AuCu3-type MgPd₃, neutral vacant Pd site (VPd) | r²SCAN with the RPA's correction | RPA-corrected E_f(V_Pd): 1.53 eV
Pd₃Hg (No. 139), neutral vacant Pd site (VPd) | r²SCAN with the RPA's correction | RPA-corrected E_f(V_Pd): 1.25 eV
B2 PdBe, neutral vacant Pd site (VPd) | r²SCAN with the RPA's correction | RPA-corrected E_f(V_Pd): 2.21 eV